hybrid DFT (HSE06) run on YSc4Ir5 (P4/mmm), (101) surface, 9.5 Å film finished: WF = 3.35 eV
DFT (PBEsol) run on Ta2WN3 (P-6m2), (11-20) slab, t_film = 4.4 Å finished: WF = 4.21 eV
hybrid DFT (HSE06) run on Co3Ag2Cu2 (I4mm), (100) slab, t_film = 5.3 Å finished: WF = 4.16 eV
DFT (r2SCAN) run on Ag2Al7 (P-31m), (11-20) slab, t_film = 5.1 Å finished: WF = 4.33 eV